r2SCAN gives Mg6RuO8 (Fm-3m) a C11 of 265 GPa, a C12 of 85.5 GPa and a C44 of 108 GPa.
r2SCAN gives YF3 (Cmcm) a C11 of 217 GPa, a C12 of 86.0 GPa, a C13 of 86.4 GPa, a C22 of 169 GPa, a C23 of 57.5 GPa and a C33 of 223 GPa.